DFT results

WI2F6 (space group Fmm2, no. 42) was studied in r²SCAN, for the best-conducting or the mean polarisation (remark: above a zero of ε1 at 1.95 eV that is too damped to count), where its lowest plasmon excitation energy (polarization-averaged or polarized along the best-conducting direction) equals 4.64 eV. CaInAl (space group Pnma) was studied in r²SCAN, for the best-conducting or the mean polarisation, where its lowest plasmon excitation energy (polarization-averaged or polarized along the best-conducting direction) equals 12.11 eV. Within r²SCAN, for the best-conducting or the mean polarisation, ZnBaGe (space group P63/mmc, no. 194) is found to have a lowest plasmon excitation energy (polarization-averaged or polarized along the best-conducting direction) of 10.65 eV. MoSi (space group Pm-3m) was studied in r²SCAN, for the best-conducting or the mean polarisation, where its lowest plasmon excitation energy (polarization-averaged or polarized along the best-conducting direction) equals 3.05 eV.